HSE06 + Boltzmann transport with a constant mean free path gives Li2Sn5 [P4/mbm] (r2SCAN structure) (remark: the same calculation in r2SCAN missed its lab check; a component's sign depends on the scattering that is assumed) an ordinary R_H at 295 K (H ∥ a, low-field limit, negative if electron-like) of 0.143 ×10⁻¹⁰ m³/C, a normal Hall coefficient at 295 K in a weak magnetic field parallel to c (negative for n-type conduction) of -0.215 ×10⁻¹⁰ m³/C and a 295 K ordinary Hall coeff. (low field, avg. over directions, − for electrons, + for holes) of 0.024 ×10⁻¹⁰ m³/C.
LAK + Boltzmann transport with a constant mean free path predicts that tantalum trisulfide (TaS3) [C2/m] (r2SCAN structure, axes b < c < a) (remark: the same calculation in r2SCAN missed its lab check; without dispersion, so weakly bound layers or chains may lie too far apart; the mean Hall coefficient's sign depends on the scattering that is assumed; may not be converged; so anisotropic that a polycrystal's value can lie far from the mean; numerically unsure, as it hardly conducts in one direction) has a 295 K ordinary Hall coeff. (low field, avg. over directions, − for electrons, + for holes) of -15.4 ×10⁻¹⁰ m³/C.